{"formula": "Na₂MgSn", "sg": "P6₃/mmc", "case": "+1% uniaxial strain along [0001]", "xc": "PBEsol", "energy relative to the unstrained cell [meV/atom]": 0.232, "uniaxial stress, positive in tension [GPa]": 0.384}
{"formula": "TiSiC₂", "sg": "P3m1", "case": "-1.5% biaxial strain in the (0001) plane", "xc": "r2SCAN", "volume [Å³/atom]": 11.5}
{"formula": "ordered MoSe₁.₇₅Te₀.₂₅", "sg": "Cm", "case": "-1% uniaxial strain along [001]", "xc": "r²SCAN+D3(BJ)", "longest distance from Te to its first shell of neighbours [Å]": 2.700, "mean transverse strain [%]": 0.217}
{"formula": "Na₂ZnSiO₄", "sg": "Pc", "case": "-2.4% biaxial strain in the (001) plane", "xc": "PBE", "energy relative to the unstrained cell [meV/atom]": 3.842, "mean in-plane stress, positive in tension [GPa]": -1.797}